DFT results

According to HSE06 hybrid DFT, a substitutional Rh impurity at the Hf site in monoclinic hafnium dioxide (charge -2, spin 1/2, about C1 symmetry, nucleus: O with 3 Hf at 2.08 to 2.14 Å, 2.54 Å from the atom with the most spin) has an isotropic ¹⁷O hyperfine coupling a of -37.6 MHz, an axial ¹⁷O hyperfine coupling b (A∥ = a + 2b) of -4.74 MHz, a net spin on the atom (in its Voronoi cell) of 0.038 electrons, a net s spin on the atom (in its PAW sphere) of 0.004 electrons and a net p spin on the atom (in its PAW sphere) of 0.021 electrons.